Simulation summary

MoSe2 (0001) [P6_3/mmc]/NbO2 (100) [I4_1/a] / r2SCAN+rVV10 / work of separation 0.35 J m⁻² / shortest film–substrate distance 3.11 angstrom / interface dipole barrier 0.84 eV
NdSe (100) [Fm-3m]/AgAlSe2 (101) [I-42d] / r2SCAN+rVV10 / shortest film–substrate distance 2.79 angstrom / interface dipole barrier -1.98 eV
HfNi2Ga on top of SiGe (001) / r2SCAN with HSE06 band edges (remark: this method failed its lab check) / E_c − E_F at the interface 0.53 eV / E_F − E_v at the interface 0.50 eV
P2/c ScTaO4(110) on F-43m CdSe(110) / r2SCAN+rVV10 with HSE06 band edges / valence band discontinuity ΔE_v (positive if higher in ScTaO4) -2.26 eV / conduction band discontinuity ΔE_c (positive if higher in ScTaO4) 2.14 eV
NaTmS2 (10-14) [R-3m]/AgLaOS (001) [P4/nmm] / r2SCAN+rVV10 / work of separation 1.20 J m⁻² / shortest film–substrate distance 2.48 angstrom / interface dipole barrier -0.16 eV
TiIr3 on top of 3C-SiC (110) / r2SCAN with HSE06 band edges (remark: this method failed its lab check) / E_c − E_F at the interface 0.63 eV / E_F − E_v at the interface 1.59 eV
SnS/MoSeS bilayer / r2SCAN+rVV10 with HSE06 band edges / conduction band discontinuity ΔE_c (positive if higher in SnS) 1.203 eV
P-3m1 HfS2(0001) on Fm-3m Cs2TeCl6(111) / r2SCAN+rVV10 / work of separation 0.25 J m⁻² / shortest film–substrate distance 3.74 angstrom / interface dipole barrier 0.17 eV